Calculations on adsorbed Hf(NH)Br4 on Hf/N-terminated HfN(100) with r2SCAN+rVV10//rev-vdW-DF2 (remark: the same calculation in rev-vdW-DF2 missed its lab check) yield a ΔE_form (ref. Hf(s), HBr(g), NH3(g), H2(g)) of -12.30 eV.
Calculations on the dissociation of adsorbed HCHO into adsorbed CH2 and O on CO-precovered Ru(0001) (9.8 CO per nm²) (1.02 nm² cell) with rev-vdW-DF2 yield a stretched C-O bond length in the TS geometry (bond breaking) of 1.98 Å, a magnitude of the imaginary frequency at the transition state in the rigid-slab approximation of 368 1/cm, a net Bader charge of the adsorbate at the transition state of -0.71 e and a ZPVE correction to the forward barrier height of -0.07 eV.